Compound	Symmetry	System	Functional	Remark	Result
Ti₃PtSi₄	Pm	-	r2SCAN meta-GGA	-	minimum distance from Ti to its nearest neighbors 2.499 Å; d_max from Ti to its first coordination shell 2.783 Å
TiBiFe₂O₆	R3	uniaxial [0001] strain of -0.8%	DFT (PBEsol)	-	volume per atom 11.2 Å^3/atom
GaAlSb2	R3m	+2.4% biaxial strain in the (0001) plane	DFT (PBEsol)	-	lowest Γ-point phonon frequency excluding acoustic modes (imaginary reported as negative) 43.33 1/cm
AuLi₃Se₂	Cmme	-	DFT (PBEsol)	-	volume per atom 24.7 Å^3/atom
Sn2GeSiO8	Cmmm	+2.4% uniaxial strain along [001]	DFT (PBEsol)	-	lowest Γ-point phonon frequency excluding acoustic modes (imaginary reported as negative) 118.3 1/cm
ZrNiGe half-Heusler	-	-	DFT (PBEsol)	without LO-TO splitting	ω_max(Γ) 254 1/cm
MnZnC₂O₆	R3̄	-	DFT (PBE)	-	magnetic moment per atom 0.50 μB/atom
ilmenite-type LiAsO3	R-3	+1.6% biaxial strain in the (0001) plane, other dimensions held	HSE06@PBE	-	calculated VBM–CBM gap 5.03 eV
Pd4Au3Ag2In3	P-3m1	at 12 GPa	DFT (PBEsol)	-	volume per atom 15.7 Å^3/atom
NaMgAs	P4/nmm	under 1 GPa pressure	TASK	-	calculated VBM–CBM gap 3.02 eV
Cu₂InAlO₄	C2/m	+0.5% (001) biaxial strain	DFT (PBEsol)	-	strain energy per atom 0.544 meV per atom; mean in-plane normal stress in the tension-positive convention 1.481 GPa
YScInN3	P3m1	+4.5% shear strain between [11-20] and [1-100]	DFT (PBEsol)	-	calculated VBM–CBM gap 0.97 eV
CdZnTe2	R3m	-2.25% biaxial strain in the (0001) plane	DFT (PBEsol)	-	lowest Γ-point phonon frequency excluding acoustic modes (imaginary reported as negative) 30.63 1/cm
Y₂ScInN₄	Cm	-	PW91	-	m_e* 0.38 mₑ
WC-type CrC	P-6m2	-	DFT (PBE)	-	lowest Γ-point phonon frequency excluding acoustic modes (imaginary reported as negative) 541.3 1/cm
CdTiO₃	Imma	-	PBEsol+U	-	m_e* 0.44 mₑ
GaSe	-	2D sheet	DFT (PBEsol)	-	m_h* (harmonic average over directions) 3.053 mₑ; average in-plane Young's modulus Y_2D 71.26 N/m
Cs₂In₂Br₃F₃	R3m	-	HSE06 hybrid DFT	-	calculated direct band gap 3.675 eV
Cs3KAg2Sb2	Pm	+3% biaxial strain in the (001) plane, other dimensions held	HSE06@PBE	-	calculated VBM–CBM gap 1.49 eV
LuNbSe₄	P6̄m2	-0.5% (0001) biaxial strain	PBE+D3(BJ)	-	mean density of states in a window of roughly ±0.2 eV centred on E_F 1.042 states/eV per atom; strain energy per atom 0.301 meV per atom; mean in-plane normal stress in the tension-positive convention -0.632 GPa
VWCN	P3m1	-	SevenNet-l3i5 (machine-learned potential)	-	lowest Γ-point phonon frequency excluding acoustic modes (imaginary reported as negative) 182.7 1/cm
Cu₂ReBr₆	-	2D sheet	HSE06 hybrid DFT	-	ionization energy 6.74 eV
HfS2	-	sheet	DFT (PBE)	-	average in-plane Young's modulus Y_2D 82.22 N/m
NbNi₉Ga₂	P4/mmm	-2% (001) biaxial strain	PW91	doubtful: the average over energy may be far from the value at the Fermi level itself, and can even change the other way	mean density of states in a window of roughly ±0.4 eV centred on E_F 0.535 states/eV per atom